compound  space group  system  method  remark  result
InGa2P2Sb  Cm  -  SG4  -  density of states within about 0.4 eV of the Fermi level 0.080 states/eV per atom
ordered In0.25Ga0.75As0.25Sb0.75  Cm  at 3 GPa  r2SCAN  without LO-TO splitting  highest zone-center phonon frequency 190 cm⁻¹
Pd2AgZn  P4/mmm  -  HSE06  -  density of states within about 0.2 eV of the Fermi level 0.196 states/eV per atom; mean Fermi velocity 10.77 10⁵ m/s; shear modulus (Hill average) 44.50 GPa; Young's modulus (Hill average) 119.8 GPa; elastic constant C11 174.9 GPa; elastic constant C12 93.82 GPa
YScGe2O7  C2  -1.6% biaxial strain in the (001) plane  HSE06  -  longest distance from O to its first shell of neighbours 1.753 Å; strain normal to the (001) plane 1.683 %
ZrAgIn  F-43m  -  LDA  -  bulk modulus 113 GPa
GeMg4SeTe4  I4/mmm  at 4 GPa  mBJ  -  theoretical smallest direct gap 1.022 eV
CaYIr2Ga  Imm2  -  PET-MAD-S 1.6 (machine-learned potential)  -  bulk modulus 110 GPa
CaPdO3  Cmcm  -  HSE06  -  theoretical band gap 2.50 eV
ScSbSe3  P21/m  -  r2SCAN  -  formation energy -1.10 eV per atom
Ag2HgSiTe4  I-42m  -  PBEsol  -  bulk modulus 48 GPa
Sb4Al3PAs6  R3m  -  PBEsol  doubtful: it relaxed to a cell whose proportions differ from the given one's by over 8%; without LO-TO splitting  highest zone-center phonon frequency 454 cm⁻¹
MnSi2  P4/mmm  -  WC  -  volume 12.8 Å³ per atom